DFT results

At the r2SCAN+rVV10 level, PbSi₅C₅Sn [P3m1] (remark: doubtful: it includes the strain energy of another functional's geometry) shows an energy of formation of -0.15 eV per atom.
According to DFT-PBEsol, AgCu2Sn [P-6m2] has an energy of formation of 0.23 eV per atom.